Computed values

Within RPBE on rescaled r2SCAN geometries, the interstitial-substitutional O-P pair (P on the Mo site) in molybdenum (Im-3m) (108-site supercell, 2.81 Å apart, sharing no host neighbours, O beside 5 Mo) (remark: not checked against measurements; the interaction reaches far, so further shells and periodic images may matter) is found to have an E_b (positive if bound) of 0.652 eV.
The Cu-C pair (Cu on Rh's site and interstitial C) in Rh (Fm-3m) (108-site supercell, 3.32 Å apart, sharing 3 host neighbours, C beside 6 Rh) was studied in r²SCAN (remark: not checked against measurements), where its E_b (positive if bound) equals 0.150 eV.